DFT results

Within r²SCAN, a Ta-for-Al substitution (Ta_Al) in luzonite Ga₀.₇₅Al₀.₂₅As (P-43m, #215) (ordered phase of the alloy) is found to have a QTAIM charge of the Ta atom with the defect in the +2 charge state of 1.59 e, a QTAIM charge of the Ta atom with the defect in the +1 charge state of 1.46 e and a QTAIM charge of the Ta atom with the defect in the 0 charge state of 1.29 e.